Compound  Case  Theory  Remark  Absolute IR intensity A per cell (E-field perpendicular to the surface) [km/mol]
Mo(110), with half a layer of O in threefold hollows (2×1)  band of the rock of NH2 bonded to two Mo (mixed with the twist of NH2 bonded to two Mo; the lower in wavenumber of 2 such; one mode per cell) at the reacting site after the step NH3 → NH2* + H* (NH3 dissociates at a bond to H), 1.1 nm² cell  rev-vdW-DF2  not checked against measurements; the product may have lower forms  0.1